First-principles data

| crystal | symmetry | system | theory | a [Å] | lattice constant c [Å] | average nearest-neighbor distance at the 3-coordinate dopant site [Å] | change in cell volume per atom [%] |
|---|---|---|---|---|---|---|---|
| Hf3Ta2S3Se7 | P3m1 | I substituting for Se (site 4 of 7), 1 in 21 | r2SCAN+D3(BJ) | 3.610 | 30.86 | 2.931 | 0.872 |